DFT results

- tetragonal AlAu$_3$Ga$_4$Sr$_2$ in P$\bar{4}$m2: DFT-r2SCAN occupation n_3p per Al atom 2.3, occupied Al 3p band centre relative to E$_F$ -3.49 eV
- ScAu2Zn2Ga in P-3m1: DFT-r2SCAN shear modulus G 13.6 GPa, elastic modulus (E) 39.1 GPa, Poisson's ratio (μ) 0.44, theoretical density 10.5 g/cm³, bulk modulus (K) 103 GPa, Ranganathan–Ostoja-Starzewski anisotropy index 28